Calculated properties

According to r²SCAN+U and HSE06, cubic magnesium vanadium oxide Mg6VO8 in Fm-3m has a highest infrared-active longitudinal optical mode frequency of 737 1/cm.
At the DFT-r2SCAN level, V5S8 in C2/m shows a lattice vibrational free energy at 50 K of 47 meV atom⁻¹, a lattice vibrational free energy at 100 K of 45 meV atom⁻¹, a lattice vibrational free energy at 200 K of 34 meV atom⁻¹, a lattice vibrational free energy at 298 K of 14 meV atom⁻¹, a lattice vibrational free energy at 600 K of -87 meV atom⁻¹ and a lattice vibrational free energy at 1000 K of -280 meV atom⁻¹.